Relaxed structures from a DFT study of Zn(C2H5)2 adsorbed on Mo(110) precovered with 2.9 (CH3)3CN per nm²

They can include metastable forms and reference structures, such as a clean host or a free molecule. Learned potentials proposed many of the starting structures, and made any amorphous part.

A slab (C24H55Mo100N5Zn), relaxed in rev-vdW-DF2 with the first 50 atoms held:
185
Lattice="13.6343 0 0 -4.5448 12.8545 0 0 0 27.5" pbc="T T F"
Mo 0 0 6
Mo 2.727 0 6
Mo 5.454 0 6
Mo 8.181 0 6
Mo 10.907 0 6
Mo -0.909 2.571 6
Mo 1.818 2.571 6
Mo 4.545 2.571 6
Mo 7.272 2.571 6
Mo 9.998 2.571 6
Mo -1.818 5.142 6
Mo 0.909 5.142 6
Mo 3.636 5.142 6
Mo 6.363 5.142 6
Mo 9.089 5.142 6
Mo -2.727 7.713 6
Mo 0 7.713 6
Mo 2.727 7.713 6
Mo 5.454 7.713 6
Mo 8.181 7.713 6
Mo -3.636 10.284 6
Mo -0.909 10.284 6
Mo 1.818 10.284 6
Mo 4.545 10.284 6
Mo 7.272 10.284 6
Mo 0.909 1.286 8.226
Mo 3.636 1.286 8.226
Mo 6.363 1.286 8.226
Mo 9.089 1.286 8.226
Mo 11.816 1.286 8.226
Mo 0 3.856 8.226
Mo 2.727 3.856 8.226
Mo 5.454 3.856 8.226
Mo 8.181 3.856 8.226
Mo 10.907 3.856 8.226
Mo -0.909 6.427 8.226
Mo 1.818 6.427 8.226
Mo 4.545 6.427 8.226
Mo 7.272 6.427 8.226
Mo 9.999 6.427 8.226
Mo -1.818 8.998 8.226
Mo 0.909 8.998 8.226
Mo 3.636 8.998 8.226
Mo 6.363 8.998 8.226
Mo 9.089 8.998 8.226
Mo -2.727 11.569 8.226
Mo 0 11.569 8.226
Mo 2.727 11.569 8.226
Mo 5.454 11.569 8.226
Mo 8.181 11.569 8.226
Mo 8.165 0.005 10.446
Mo 4.551 2.576 10.445
Mo 10.001 2.592 10.443
Mo 3.639 5.146 10.431
Mo 6.371 5.127 10.44
Mo 11.808 5.136 10.443
Mo 0.905 5.164 10.434
Mo 2.718 7.722 10.444
Mo -3.633 10.293 10.386
Mo 1.812 10.297 10.413
Mo 6.332 12.835 10.421
Mo 2.738 0.001 10.479
Mo -0.901 2.561 10.467
Mo 1.823 2.578 10.478
Mo 7.269 2.578 10.497
Mo 9.093 5.154 10.458
Mo -2.726 7.715 10.477
Mo 0.01 7.714 10.481
Mo 5.465 7.703 10.47
Mo 8.169 7.713 10.47
Mo -0.911 10.285 10.479
Mo 4.543 10.289 10.469
Mo 7.275 10.284 10.463
Mo 0.903 12.842 10.452
Mo 9.088 12.849 10.472
Mo 9.162 1.218 12.594
Mo 11.794 1.285 12.617
Mo 2.716 3.825 12.572
Mo -0.027 3.863 12.631
Mo 5.394 3.926 12.618
Mo 10.84 3.899 12.6
Mo 1.851 6.382 12.598
Mo 10.06 6.379 12.605
Mo 4.568 6.458 12.569
Mo -1.915 9.044 12.573
Mo 3.625 9.004 12.556
Mo 9.095 9.034 12.622
Mo 0.056 11.544 12.629
Mo 2.728 11.618 12.607
Mo 8.178 11.581 12.564
Mo 0.883 1.293 12.679
Mo 3.6 1.275 12.665
Mo 6.325 1.377 12.669
Mo 8.152 3.851 12.687
Mo -0.893 6.41 12.684
Mo 7.3 6.48 12.655
Mo 0.907 8.976 12.659
Mo 6.321 9.045 12.727
Mo -2.733 11.564 12.662
Mo 5.46 11.59 12.692
N -0.529 2.275 13.932
N 0.526 7.341 13.937
N 6.688 2.994 13.987
N 7.768 8.096 13.966
N -1.349 12.479 13.95
C 4.26 12.562 14.418
H 8.541 0.83 14.451
H 3.215 12.112 14.582
Zn 4.719 9.354 14.961
H 0.485 10.949 15.083
H 8.286 4.723 15.201
H 5.481 5.039 15.24
H 9.563 6.503 15.19
H 10.757 2.308 15.347
H 11.493 3.929 15.32
H 1.838 5.411 15.269
H 10.23 8.161 15.263
H 0.966 12.628 15.348
H 12.153 0.249 15.45
C -0.706 2.285 15.415
H -0.931 5.673 15.405
C 0.61 7.223 15.428
C 8.062 8.084 15.433
H 8.759 10.146 15.424
H -1.957 10.258 15.426
C -1.183 12.299 15.428
C 6.703 3.227 15.472
H 2.763 6.917 15.481
H 1.607 9.143 15.618
H 0.265 0.351 15.657
H 3.597 1.593 15.676
H 1.396 2.812 15.678
H 8.851 3.13 15.747
H 4.562 3.579 15.654
H 7.036 6.213 15.749
C 9.457 7.495 15.677
H 5.73 11.556 15.745
C 0.261 11.856 15.671
C 11.575 2.916 15.76
C 5.504 4.117 15.843
H 0.274 4.168 15.823
C 1.847 6.385 15.784
H -1.516 7.291 15.838
H -3.183 11.494 15.771
C 4.994 12.373 15.764
C 12.953 0.838 15.924
C 8.043 3.867 15.855
H -0.162 9.183 15.89
H 7.051 9.965 15.874
C -2.135 11.214 15.946
H 10.095 0.432 16.008
H 7.364 1.215 16.033
C -0.679 6.59 15.96
H 6.01 7.627 16.034
C 8.049 9.515 15.983
H 5.599 1.475 16.115
C 0.411 3.109 16.06
C 0.753 8.603 16.057
C 3.085 0.752 16.169
H 2.015 0.973 16.178
C 7.028 7.227 16.158
C 6.574 1.936 16.28
H 4.294 12.17 16.59
H 0.442 11.62 16.734
H 9.648 7.357 16.754
H 11.441 3.007 16.851
H 8.032 4.223 16.898
H 5.539 4.398 16.909
H 1.894 6.203 16.871
C 4.107 9.384 16.88
H 3.274 10.11 16.891
H 12.827 0.801 17.019
H -0.587 6.34 17.03
H -1.992 11.06 17.029
H 3.647 8.396 17.054
H 0.918 8.522 17.144
H 8.322 9.524 17.051
H 3.428 0.689 17.215
H 0.399 2.997 17.157
H 7.249 7.172 17.236
H 6.657 2.168 17.355
H 5.596 10.665 17.878
C 5.091 9.695 18.009
H 5.879 8.933 18.088
H 4.582 9.732 18.989

A slab (C24H55Mo100N5Zn), relaxed in rev-vdW-DF2 with the first 50 atoms held:
185
Lattice="13.6343 0 0 -4.5448 12.8545 0 0 0 27.5" pbc="T T F"
Mo 0 0 6
Mo 2.727 0 6
Mo 5.454 0 6
Mo 8.181 0 6
Mo 10.907 0 6
Mo -0.909 2.571 6
Mo 1.818 2.571 6
Mo 4.545 2.571 6
Mo 7.272 2.571 6
Mo 9.998 2.571 6
Mo -1.818 5.142 6
Mo 0.909 5.142 6
Mo 3.636 5.142 6
Mo 6.363 5.142 6
Mo 9.089 5.142 6
Mo -2.727 7.713 6
Mo 0 7.713 6
Mo 2.727 7.713 6
Mo 5.454 7.713 6
Mo 8.181 7.713 6
Mo -3.636 10.284 6
Mo -0.909 10.284 6
Mo 1.818 10.284 6
Mo 4.545 10.284 6
Mo 7.272 10.284 6
Mo 0.909 1.286 8.226
Mo 3.636 1.286 8.226
Mo 6.363 1.286 8.226
Mo 9.089 1.286 8.226
Mo 11.816 1.286 8.226
Mo 0 3.856 8.226
Mo 2.727 3.856 8.226
Mo 5.454 3.856 8.226
Mo 8.181 3.856 8.226
Mo 10.907 3.856 8.226
Mo -0.909 6.427 8.226
Mo 1.818 6.427 8.226
Mo 4.545 6.427 8.226
Mo 7.272 6.427 8.226
Mo 9.999 6.427 8.226
Mo -1.818 8.998 8.226
Mo 0.909 8.998 8.226
Mo 3.636 8.998 8.226
Mo 6.363 8.998 8.226
Mo 9.089 8.998 8.226
Mo -2.727 11.569 8.226
Mo 0 11.569 8.226
Mo 2.727 11.569 8.226
Mo 5.454 11.569 8.226
Mo 8.181 11.569 8.226
Mo 5.433 0.008 10.398
Mo 10.914 0.001 10.439
Mo 1.819 2.605 10.44
Mo 12.712 2.555 10.436
Mo -2.723 7.717 10.396
Mo 2.732 7.724 10.428
Mo 5.433 7.7 10.44
Mo 4.538 10.301 10.43
Mo 7.258 10.258 10.398
Mo 2.722 0.007 10.485
Mo 8.159 0.013 10.458
Mo 4.544 2.569 10.46
Mo 7.283 2.558 10.461
Mo 9.982 2.577 10.485
Mo 0.91 5.134 10.476
Mo 6.376 5.129 10.489
Mo 11.814 5.139 10.466
Mo 3.626 5.162 10.489
Mo 9.08 5.151 10.465
Mo 0.007 7.714 10.481
Mo 8.191 7.707 10.45
Mo -0.915 10.288 10.488
Mo 1.813 10.301 10.464
Mo 9.997 10.277 10.486
Mo -4.533 12.851 10.461
Mo 6.391 9.037 12.535
Mo 0.889 1.292 12.633
Mo 3.632 1.266 12.585
Mo 6.349 1.299 12.608
Mo 11.793 1.303 12.607
Mo 2.737 3.821 12.643
Mo 10.971 3.802 12.572
Mo 5.392 3.879 12.573
Mo 9.986 6.396 12.616
Mo -1.012 6.49 12.561
Mo 7.247 6.48 12.636
Mo 0.887 8.985 12.63
Mo 3.59 8.998 12.611
Mo 9.104 9.009 12.574
Mo 8.125 11.535 12.624
Mo -0.019 11.599 12.648
Mo 2.718 11.568 12.568
Mo 5.445 11.6 12.563
Mo 9.117 1.279 12.661
Mo 0.017 3.871 12.676
Mo 1.799 6.436 12.732
Mo 4.549 6.46 12.668
Mo -1.843 9.017 12.674
Mo -2.807 11.613 12.707
Mo 8.191 3.891 12.819
N -0.432 9.983 13.948
N 7.731 2.084 13.987
N 1.38 4.783 13.997
N 8.562 5.7 14.049
N -4.329 12.636 13.957
C 3.437 7.417 14.372
H 5.148 5.991 14.641
H 2.414 7.057 14.668
H 3.382 8.518 14.652
Zn 5.206 10.17 14.787
H 9.408 8.178 14.903
H -0.23 3.006 15.086
H 12.1 1.356 15.241
C 4.509 6.753 15.217
H 1.878 12.822 15.19
H 10.956 6.288 15.311
H 7.663 8.032 15.295
C 7.548 1.822 15.447
H 2.463 2.799 15.431
C -0.388 9.97 15.444
H 8.228 10.601 15.437
H 3.639 12.586 15.385
H 6.859 12.571 15.394
C 9.048 12.617 15.439
H 5.392 2.065 15.543
H 6.276 3.603 15.54
H -0.947 4.587 15.482
C 1.223 4.595 15.483
C 8.788 6.154 15.47
H -1.052 7.902 15.547
H 1.741 10.448 15.531
H 5.222 7.492 15.603
C 8.671 7.684 15.573
H 1.375 8.704 15.582
H -1.835 11.553 15.565
C 7.32 0.328 15.722
C 12.216 0.373 15.741
H 2.013 0.478 15.716
C -0.122 3.899 15.726
H -2.364 9.084 15.693
H -3.655 10.656 15.721
H -0.161 12.13 15.65
H 3.349 4.277 15.838
H 10.377 4.681 15.794
H 0.46 6.606 15.799
H 9.637 1.516 15.912
C 6.292 2.573 15.926
H 9.167 3.218 15.868
C 10.202 5.759 15.92
C 1.041 9.694 15.921
C 9.032 11.166 15.936
C 2.398 3.746 15.987
H 4.106 6.155 16.049
C -1.321 8.878 15.976
C -0.843 11.326 15.971
H 6.735 5.766 16.079
C 1.026 0.58 16.181
H 0.766 1.64 16.17
C 8.835 2.222 16.177
C 1.149 5.902 16.286
C 7.753 5.576 16.44
H 2.122 6.389 16.426
H 7.878 4.501 16.581
H 8.888 8.016 16.602
H 7.176 0.157 16.803
H 12.096 0.541 16.825
H -0.232 3.587 16.778
C 4.906 10.182 16.768
H 3.883 9.802 16.94
H 6.234 2.605 17.026
H 10.363 6.021 16.979
H 1.083 9.709 17.023
H 8.857 11.14 17.024
H 4.881 11.252 17.04
H 2.289 3.519 17.06
H -1.264 8.812 17.075
H -0.904 11.328 17.071
H 1.095 0.262 17.234
H 8.7 2.204 17.271
H 0.754 5.686 17.291
H 7.861 6.059 17.424
H 5.928 8.358 17.455
H 6.935 9.808 17.511
C 5.909 9.441 17.657
H 5.672 9.558 18.73

A slab (C24H55Mo100N5Zn), relaxed in rev-vdW-DF2 with the first 50 atoms held:
185
Lattice="13.6343 0 0 -4.5448 12.8545 0 0 0 27.5" pbc="T T F"
Mo 0 0 6
Mo 2.727 0 6
Mo 5.454 0 6
Mo 8.181 0 6
Mo 10.907 0 6
Mo -0.909 2.571 6
Mo 1.818 2.571 6
Mo 4.545 2.571 6
Mo 7.272 2.571 6
Mo 9.998 2.571 6
Mo -1.818 5.142 6
Mo 0.909 5.142 6
Mo 3.636 5.142 6
Mo 6.363 5.142 6
Mo 9.089 5.142 6
Mo -2.727 7.713 6
Mo 0 7.713 6
Mo 2.727 7.713 6
Mo 5.454 7.713 6
Mo 8.181 7.713 6
Mo -3.636 10.284 6
Mo -0.909 10.284 6
Mo 1.818 10.284 6
Mo 4.545 10.284 6
Mo 7.272 10.284 6
Mo 0.909 1.286 8.226
Mo 3.636 1.286 8.226
Mo 6.363 1.286 8.226
Mo 9.089 1.286 8.226
Mo 11.816 1.286 8.226
Mo 0 3.856 8.226
Mo 2.727 3.856 8.226
Mo 5.454 3.856 8.226
Mo 8.181 3.856 8.226
Mo 10.907 3.856 8.226
Mo -0.909 6.427 8.226
Mo 1.818 6.427 8.226
Mo 4.545 6.427 8.226
Mo 7.272 6.427 8.226
Mo 9.999 6.427 8.226
Mo -1.818 8.998 8.226
Mo 0.909 8.998 8.226
Mo 3.636 8.998 8.226
Mo 6.363 8.998 8.226
Mo 9.089 8.998 8.226
Mo -2.727 11.569 8.226
Mo 0 11.569 8.226
Mo 2.727 11.569 8.226
Mo 5.454 11.569 8.226
Mo 8.181 11.569 8.226
Mo 8.176 0.001 10.446
Mo 3.631 5.149 10.448
Mo 6.363 5.115 10.439
Mo 2.739 7.721 10.398
Mo 10.906 7.705 10.448
Mo -3.607 10.292 10.438
Mo 1.807 10.279 10.441
Mo 0.926 12.841 10.396
Mo 6.341 12.833 10.428
Mo 1.797 2.583 10.486
Mo 4.544 2.561 10.463
Mo 7.279 2.578 10.487
Mo 9.998 2.59 10.45
Mo 12.725 2.554 10.457
Mo -1.8 5.135 10.488
Mo 0.899 5.154 10.46
Mo 9.096 5.155 10.451
Mo 0 7.714 10.48
Mo 5.475 7.704 10.472
Mo 8.183 7.712 10.466
Mo -0.916 10.277 10.476
Mo 4.556 10.289 10.453
Mo 7.292 10.278 10.471
Mo -1.802 12.852 10.453
Mo 9.08 12.851 10.451
Mo 9.181 1.207 12.599
Mo 3.647 1.28 12.569
Mo 6.318 1.31 12.645
Mo 11.84 1.341 12.596
Mo 2.783 3.8 12.597
Mo 5.418 3.902 12.638
Mo 10.828 3.889 12.586
Mo 1.797 6.389 12.619
Mo 4.54 6.423 12.591
Mo 7.286 6.407 12.628
Mo 10.055 6.397 12.616
Mo 0.995 8.963 12.567
Mo 3.639 8.968 12.552
Mo 9.1 8.992 12.624
Mo 5.464 11.543 12.635
Mo -2.734 11.582 12.629
Mo 0.05 11.606 12.621
Mo 2.739 11.62 12.598
Mo 8.192 11.556 12.571
Mo 0.963 1.254 12.654
Mo 8.151 3.815 12.699
Mo -0.935 6.447 12.664
Mo -1.799 9.021 12.689
Mo 6.326 8.988 12.721
Mo -0.024 3.8 12.803
N 7.783 7.986 13.94
N -1.293 10.693 13.946
N 6.715 2.888 13.975
N 0.447 5.53 13.978
N -0.409 1.965 14.052
C 4.269 12.359 14.389
H 8.791 0.644 14.543
H 3.145 12.121 14.509
H 7.641 12.378 14.787
Zn 4.445 8.385 14.961
H 9.497 6.225 15.119
H 10.222 7.864 15.121
H -4.222 12.368 15.064
H 3.567 0.128 15.337
H 10.826 1.423 15.348
H 1.747 7.567 15.312
H 0.833 9.685 15.276
H 1.033 11.446 15.348
H 5.459 1.025 15.448
C 12.997 1.45 15.449
H 1.896 3.897 15.441
H 5.459 4.74 15.416
C 0.643 5.691 15.448
H 7.074 5.914 15.431
H -0.021 7.739 15.444
C 8.055 7.829 15.402
C -1.052 10.802 15.426
C 8.457 12.763 15.442
C 6.615 2.866 15.472
H 2.795 5.432 15.473
H 4.485 3.27 15.619
C 9.455 7.232 15.589
H 8.646 9.91 15.601
H 8.255 4.309 15.671
C 0.439 10.604 15.737
C 4.85 11.817 15.709
H 8.743 2.615 15.843
H -0.91 4.229 15.794
C 0.844 7.162 15.798
H -1.641 8.744 15.837
H 4.6 10.753 15.81
H 5.941 11.912 15.758
H 7.176 0.784 15.88
H 11.462 2.964 15.93
C 5.434 3.754 15.903
C 1.902 4.915 15.862
H -1.46 5.904 15.915
C -1.456 12.191 15.934
H -2.54 12.331 15.871
C 6.315 1.454 15.991
H 1.462 1.728 15.952
C 11.614 1.878 15.969
C 7.069 6.841 16.019
H 6.038 7.225 16.03
H 6.934 9.606 15.955
H -2.957 9.935 15.981
C 7.945 3.336 16.078
C 7.951 9.2 16.075
C -0.629 5.221 16.154
C -1.889 9.761 16.169
C 0.475 1.894 16.41
H 8.281 12.363 16.454
H 4.429 12.345 16.586
H 0.389 2.949 16.678
H 9.706 7.105 16.655
H 0.601 10.538 16.826
H 0.945 7.296 16.887
C 3.901 8.41 16.902
H 2.979 9.018 16.903
H 11.475 1.544 17.01
H 5.437 3.902 16.995
H 1.996 4.842 16.958
H -1.156 12.311 16.988
H 6.057 1.494 17.062
H 7.349 6.602 17.058
H 3.583 7.374 17.118
H 7.865 3.424 17.174
H -0.498 5.192 17.248
H 8.18 9.133 17.15
H 0.422 1.307 17.34
H -1.711 9.823 17.255
H 5.197 9.934 17.816
C 4.854 8.902 17.991
H 5.754 8.274 18.069
H 4.372 8.892 18.985

A slab (C24H55Mo100N5Zn), relaxed in rev-vdW-DF2 with the first 50 atoms held:
185
Lattice="13.6343 0 0 -4.5448 12.8545 0 0 0 27.5" pbc="T T F"
Mo 0 0 6
Mo 2.727 0 6
Mo 5.454 0 6
Mo 8.181 0 6
Mo 10.907 0 6
Mo -0.909 2.571 6
Mo 1.818 2.571 6
Mo 4.545 2.571 6
Mo 7.272 2.571 6
Mo 9.998 2.571 6
Mo -1.818 5.142 6
Mo 0.909 5.142 6
Mo 3.636 5.142 6
Mo 6.363 5.142 6
Mo 9.089 5.142 6
Mo -2.727 7.713 6
Mo 0 7.713 6
Mo 2.727 7.713 6
Mo 5.454 7.713 6
Mo 8.181 7.713 6
Mo -3.636 10.284 6
Mo -0.909 10.284 6
Mo 1.818 10.284 6
Mo 4.545 10.284 6
Mo 7.272 10.284 6
Mo 0.909 1.286 8.226
Mo 3.636 1.286 8.226
Mo 6.363 1.286 8.226
Mo 9.089 1.286 8.226
Mo 11.816 1.286 8.226
Mo 0 3.856 8.226
Mo 2.727 3.856 8.226
Mo 5.454 3.856 8.226
Mo 8.181 3.856 8.226
Mo 10.907 3.856 8.226
Mo -0.909 6.427 8.226
Mo 1.818 6.427 8.226
Mo 4.545 6.427 8.226
Mo 7.272 6.427 8.226
Mo 9.999 6.427 8.226
Mo -1.818 8.998 8.226
Mo 0.909 8.998 8.226
Mo 3.636 8.998 8.226
Mo 6.363 8.998 8.226
Mo 9.089 8.998 8.226
Mo -2.727 11.569 8.226
Mo 0 11.569 8.226
Mo 2.727 11.569 8.226
Mo 5.454 11.569 8.226
Mo 8.181 11.569 8.226
Mo 5.433 0.008 10.398
Mo 10.914 0.001 10.438
Mo 1.819 2.605 10.44
Mo 12.712 2.555 10.436
Mo -2.723 7.717 10.396
Mo 2.732 7.724 10.428
Mo 5.433 7.7 10.44
Mo 4.538 10.301 10.43
Mo 7.258 10.258 10.398
Mo 2.722 0.007 10.485
Mo 8.159 0.013 10.458
Mo 4.543 2.569 10.46
Mo 7.283 2.558 10.461
Mo 9.982 2.577 10.485
Mo 0.91 5.134 10.476
Mo 6.376 5.129 10.489
Mo 11.814 5.139 10.466
Mo 3.626 5.162 10.489
Mo 9.08 5.151 10.465
Mo 0.007 7.714 10.481
Mo 8.191 7.707 10.45
Mo -0.915 10.288 10.488
Mo 1.813 10.302 10.464
Mo 9.997 10.277 10.486
Mo -4.533 12.851 10.461
Mo 6.391 9.037 12.536
Mo 0.889 1.292 12.634
Mo 3.632 1.266 12.585
Mo 6.349 1.299 12.608
Mo 11.792 1.303 12.607
Mo 2.737 3.822 12.643
Mo 10.971 3.803 12.572
Mo 5.392 3.879 12.573
Mo 9.986 6.396 12.616
Mo -1.012 6.49 12.561
Mo 7.246 6.48 12.635
Mo 0.887 8.985 12.63
Mo 3.59 8.999 12.611
Mo 9.104 9.009 12.574
Mo 8.125 11.536 12.624
Mo -0.019 11.599 12.648
Mo 2.718 11.569 12.568
Mo 5.445 11.6 12.562
Mo 9.117 1.279 12.661
Mo 0.017 3.871 12.676
Mo 1.798 6.437 12.732
Mo 4.549 6.46 12.668
Mo -1.843 9.017 12.674
Mo -2.806 11.612 12.707
Mo 8.191 3.891 12.819
N -0.432 9.983 13.947
N 7.73 2.085 13.987
N 1.38 4.783 13.997
N 8.562 5.7 14.049
N -4.328 12.635 13.957
C 3.437 7.418 14.372
H 5.147 5.99 14.64
H 2.413 7.058 14.668
H 3.382 8.519 14.653
Zn 5.203 10.172 14.787
H 9.404 8.18 14.901
H -0.232 3.008 15.087
H 12.1 1.358 15.234
C 4.509 6.753 15.216
H 1.875 12.825 15.192
H 10.955 6.292 15.311
H 7.659 8.033 15.294
C 7.546 1.825 15.447
H 2.462 2.799 15.431
C -0.389 9.971 15.443
H 8.226 10.602 15.437
H 3.635 12.588 15.387
H 6.858 12.573 15.39
C 9.046 12.618 15.438
H 5.39 2.07 15.542
H 6.276 3.607 15.537
H -0.947 4.59 15.483
C 1.223 4.596 15.483
C 8.787 6.156 15.469
H -1.052 7.902 15.548
H 1.739 10.451 15.532
H 5.224 7.492 15.6
C 8.668 7.686 15.572
H 1.375 8.706 15.585
H -1.838 11.552 15.561
H -0.165 12.132 15.649
C 7.318 0.331 15.724
C 12.214 0.376 15.737
H 2.012 0.476 15.721
C -0.123 3.902 15.727
H -2.365 9.084 15.691
H -3.658 10.657 15.729
H 3.349 4.277 15.838
H 10.376 4.684 15.795
H 0.461 6.608 15.799
H 9.635 1.517 15.913
C 6.291 2.578 15.925
H 9.166 3.22 15.866
C 10.201 5.762 15.92
C 1.039 9.697 15.922
C 9.028 11.168 15.938
C 2.398 3.747 15.987
H 4.107 6.155 16.049
C -1.323 8.879 15.975
C -0.846 11.327 15.968
H 6.734 5.766 16.079
C 1.023 0.582 16.182
H 0.766 1.642 16.165
C 8.834 2.224 16.177
C 1.15 5.904 16.286
C 7.753 5.577 16.44
H 2.123 6.39 16.426
H 7.879 4.503 16.582
H 8.885 8.019 16.6
H 7.173 0.161 16.804
H 12.092 0.546 16.821
H -0.233 3.589 16.779
C 4.907 10.197 16.768
H 3.876 9.84 16.945
H 6.232 2.611 17.025
H 10.361 6.026 16.979
H 1.081 9.713 17.024
H 8.847 11.145 17.025
H 4.906 11.268 17.037
H 2.288 3.52 17.061
H -1.267 8.814 17.074
H -0.91 11.33 17.069
H 1.087 0.268 17.236
H 8.699 2.209 17.27
H 0.754 5.687 17.291
H 7.859 6.062 17.423
H 5.888 8.354 17.463
H 6.931 9.78 17.504
C 5.896 9.438 17.657
H 5.668 9.568 18.731

A slab (C24H55Mo100N5Zn), relaxed in rev-vdW-DF2 with the first 50 atoms held:
185
Lattice="13.6343 0 0 -4.5448 12.8545 0 0 0 27.5" pbc="T T F"
Mo 0 0 6
Mo 2.727 0 6
Mo 5.454 0 6
Mo 8.181 0 6
Mo 10.907 0 6
Mo -0.909 2.571 6
Mo 1.818 2.571 6
Mo 4.545 2.571 6
Mo 7.272 2.571 6
Mo 9.998 2.571 6
Mo -1.818 5.142 6
Mo 0.909 5.142 6
Mo 3.636 5.142 6
Mo 6.363 5.142 6
Mo 9.089 5.142 6
Mo -2.727 7.713 6
Mo 0 7.713 6
Mo 2.727 7.713 6
Mo 5.454 7.713 6
Mo 8.181 7.713 6
Mo -3.636 10.284 6
Mo -0.909 10.284 6
Mo 1.818 10.284 6
Mo 4.545 10.284 6
Mo 7.272 10.284 6
Mo 0.909 1.286 8.226
Mo 3.636 1.286 8.226
Mo 6.363 1.286 8.226
Mo 9.089 1.286 8.226
Mo 11.816 1.286 8.226
Mo 0 3.856 8.226
Mo 2.727 3.856 8.226
Mo 5.454 3.856 8.226
Mo 8.181 3.856 8.226
Mo 10.907 3.856 8.226
Mo -0.909 6.427 8.226
Mo 1.818 6.427 8.226
Mo 4.545 6.427 8.226
Mo 7.272 6.427 8.226
Mo 9.999 6.427 8.226
Mo -1.818 8.998 8.226
Mo 0.909 8.998 8.226
Mo 3.636 8.998 8.226
Mo 6.363 8.998 8.226
Mo 9.089 8.998 8.226
Mo -2.727 11.569 8.226
Mo 0 11.569 8.226
Mo 2.727 11.569 8.226
Mo 5.454 11.569 8.226
Mo 8.181 11.569 8.226
Mo 1.82 2.583 10.398
Mo 10.014 2.578 10.428
Mo 6.333 5.13 10.445
Mo 11.794 5.135 10.424
Mo 5.457 7.713 10.446
Mo -3.639 10.308 10.438
Mo 1.824 10.286 10.384
Mo 7.278 10.263 10.445
Mo 2.724 0.019 10.459
Mo 8.189 0.011 10.464
Mo 10.912 -0.001 10.489
Mo 13.626 0.001 10.469
Mo -0.9 2.566 10.464
Mo 4.536 2.571 10.466
Mo 7.281 2.564 10.46
Mo 0.904 5.141 10.48
Mo 3.636 5.149 10.486
Mo 9.076 5.147 10.464
Mo -0.001 7.697 10.466
Mo 2.73 7.712 10.486
Mo 8.18 7.707 10.468
Mo 10.903 7.716 10.486
Mo -0.904 10.285 10.462
Mo 4.544 10.28 10.465
Mo 0.921 12.85 10.464
Mo 0.923 1.316 12.628
Mo 3.619 1.273 12.569
Mo 2.713 3.841 12.648
Mo 5.507 3.833 12.633
Mo 0.001 3.864 12.56
Mo 8.191 3.861 12.562
Mo 10.901 3.86 12.561
Mo 7.266 6.433 12.627
Mo -1.862 9.048 12.603
Mo 0.948 9.05 12.62
Mo 3.629 8.981 12.582
Mo 6.305 9.024 12.601
Mo -2.691 11.525 12.585
Mo 2.693 11.55 12.626
Mo 5.514 11.52 12.592
Mo 0.012 11.564 12.575
Mo 6.345 1.298 12.656
Mo 9.104 1.267 12.66
Mo 11.775 1.308 12.659
Mo -0.955 6.438 12.658
Mo 4.523 6.397 12.691
Mo 10.029 6.412 12.671
Mo 1.754 6.464 12.687
Mo 9.083 9.014 12.661
Mo 8.196 11.574 12.689
N 7.722 0.268 13.925
N 13.225 0.364 13.944
N 8.609 7.418 13.941
N 0.336 7.529 13.93
N 4.128 4.713 13.953
H -1.654 8.935 15.027
H 6.251 7.819 15.176
H 5.093 11.766 15.178
H -0.167 9.877 15.348
C 7.852 0.142 15.406
C 13.382 0.395 15.432
H 1.892 0.843 15.384
C 4.049 4.592 15.444
C 8.403 7.493 15.421
C 0.127 7.714 15.4
H 7.214 9.309 15.355
H 3.6 10.83 15.45
H -3.038 11.956 15.43
H 9.552 1.504 15.533
H 4.519 2.472 15.498
H 0.002 2.563 15.522
H 2.264 3.346 15.456
H 1.927 5.088 15.466
H 7.579 5.466 15.479
H -1.559 6.329 15.472
H 5.954 3.53 15.57
H 4.101 6.768 15.648
C -0.721 8.968 15.63
H 9.69 9.242 15.642
H 11.949 2.026 15.676
H 7.97 2.298 15.728
C 7.108 8.267 15.705
H 1.991 8.801 15.689
H 8.184 11.192 15.681
C 4.136 11.749 15.737
H 1.427 11.927 15.671
C 1.202 0.096 15.812
H 5.813 0.841 15.761
H 0.001 5.572 15.841
H 9.313 5.558 15.823
H 6.88 12.4 15.843
C 4.911 3.414 15.911
C 2.602 4.316 15.861
C 8.545 1.391 15.97
C 12.988 1.784 15.955
H 5.65 5.954 15.95
C 8.35 6.067 15.988
C -0.592 6.487 15.981
H 2.123 7.052 15.979
H 10.498 7.682 15.956
C 1.914 12.848 16.03
C 4.567 5.876 16.095
C 1.471 7.922 16.105
C 9.563 8.239 16.085
C 7.933 12.192 16.07
H -1.033 9.051 16.684
H 6.875 8.29 16.782
H 4.378 11.699 16.811
H 1.324 0.093 16.906
H 4.907 3.348 17.011
H 2.507 4.287 16.959
H 8.648 1.317 17.065
H -0.559 1.819 17.053
H 8.137 6.082 17.069
H -0.78 6.621 17.058
H 1.998 12.811 17.13
H 4.364 5.877 17.178
H 1.315 8.079 17.185
H 9.373 8.357 17.164
H -1.033 11.66 17.194
H 8.061 12.18 17.165
H 3.068 9.868 18.033
C -0.931 11.593 18.291
H -2.145 9.774 18.541
Zn 0.843 10.864 18.643
H -3.084 11.269 18.627
H -0.94 12.636 18.653
C -2.112 10.817 18.892
C 2.636 10.181 18.999
H 3.683 12.115 19.117
H 2.552 9.261 19.602
C 3.568 11.185 19.696
H 4.582 10.774 19.844
H -2.063 10.783 19.991
H 3.191 11.474 20.689
